| formula | space group | case | functional | result |
|---|---|---|---|---|
| Zn2Ti Laves phase | - | - | HSE | density of states within about 0.4 eV of the Fermi level 0.326 states/eV per atom; spin polarisation near the Fermi level -3.29 %; largest spin moment on one atom 1.251 μB |
| NbZrSe2Te2 | P2/m | Cl incorporated on the Te sublattice, substituted fraction x = 1/8 | HSE06+D3(BJ) | density of states within about 0.4 eV of the Fermi level 0.264 states/eV per atom |
| PdTi2ZrSi4 | Pm | Ge incorporated on the Si sublattice (next to 2 Pd, 2 Si and 4 Ti), 12.5% Ge doping | r²SCAN | density of states within about 0.4 eV of the Fermi level 0.462 states/eV per atom |
| AgCu2Al4 | R-3m | neutral Cu vacancy, 28-atom cell | HSE | density of states within about 0.4 eV of the Fermi level 0.253 states/eV per atom |
| Au2ZrMg3 | Pmc21 | - | mBEEF | density of states within about 0.4 eV of the Fermi level 0.489 states/eV per atom |
| Pd12Sc3Mg | P4/mmm | neutral Pd vacancy (site 4 of 5), 32-atom supercell | GGA-PBEsol | density of states within about 0.4 eV of the Fermi level 0.732 states/eV per atom |
| gamma-vanadium dihydride | - | - | TPSS | density of states within about 0.4 eV of the Fermi level 0.536 states/eV per atom |
| InAuNi2Sb | P3m1 | neutral Sb vacancy, 45-atom supercell | HSE | density of states within about 0.4 eV of the Fermi level 0.357 states/eV per atom |